First-principles data

monoclinic C11H9N3O2S in P2_1
functional: r2SCAN+rVV10
bulk elastic modulus: 12 GPa

rhombohedral Sc4Pt3 in R-3m
functional: r2SCAN meta-GGA
bulk elastic modulus: 122 GPa

cubic TmNi4Au in F-43m
functional: r2SCAN meta-GGA
bulk elastic modulus: 168 GPa

Ca2IrSi2 in C2/m
functional: r2SCAN meta-GGA
bulk elastic modulus: 73 GPa

half-Heusler LiAlSi
functional: r2SCAN meta-GGA
bulk elastic modulus: 67 GPa

rhombohedral AgTi3Se6 in R-3
functional: r2SCAN meta-GGA
bulk elastic modulus: 45 GPa

orthorhombic VCr2 in Cmcm
functional: r2SCAN meta-GGA
bulk elastic modulus: 113 GPa

rhombohedral Pt3TeS8 in R-3m
functional: r2SCAN+rVV10
bulk elastic modulus: 40 GPa

VNiCuZn in P4mm
functional: r2SCAN meta-GGA
bulk elastic modulus: 158 GPa

TaCu in P4/nmm
functional: r2SCAN meta-GGA
bulk elastic modulus: 187 GPa

monoclinic Co6OF11 in Cm
functional: r2SCAN+U
bulk elastic modulus: 119 GPa

tetragonal Sr2Pd4AlGe3 in P-4m2
functional: r2SCAN meta-GGA
bulk elastic modulus: 92 GPa

tetragonal MgHfTi in P4/nmm
functional: r2SCAN meta-GGA
bulk elastic modulus: 66 GPa

tetragonal VMn2Ru3 in P4/mmm
functional: r2SCAN meta-GGA
bulk elastic modulus: 220 GPa

orthorhombic TaCoRhPd in Pmmm
functional: r2SCAN meta-GGA
bulk elastic modulus: 236 GPa

monoclinic C7H7BrO in P2_1
functional: r2SCAN+rVV10
bulk elastic modulus: 13 GPa

tetragonal Pd4CuGaAs in P4/mmm
functional: r2SCAN meta-GGA
bulk elastic modulus: 159 GPa

orthorhombic ordered Hf0.75Zr0.25 in Imm2
functional: r2SCAN meta-GGA
bulk elastic modulus: 107 GPa

rhombohedral Ag6ZrF12 in R-3
functional: r2SCAN meta-GGA
bulk elastic modulus: 60 GPa

O3-KCrS2
functional: r2SCAN meta-GGA
bulk elastic modulus: 61 GPa

orthorhombic Ca2Rh3Ir2B4 in Fmmm
functional: r2SCAN meta-GGA
bulk elastic modulus: 183 GPa

orthorhombic Ti4SiN2 in Cmcm
functional: r2SCAN meta-GGA
bulk elastic modulus: 206 GPa

hexagonal BaCu in P6_3/mmc
functional: r2SCAN+rVV10
bulk elastic modulus: 19 GPa

tetragonal Ca4MgF10 in I4/m
functional: r2SCAN meta-GGA
bulk elastic modulus: 94 GPa